First-principles data

Crystal; Space group; System; Functional; Maximum host-atom displacement Δr_max [Å]
monoclinic ordered NbAs0.375P0.625; Cm; neutral native As interstitial, supercell size: 32 atoms; DFT (r2SCAN); 1.931
trigonal Si2CGe; P3m1; neutral Si vacancy (site 4 of 6), supercell size: 36 atoms; DFT-PBEsol; 0.471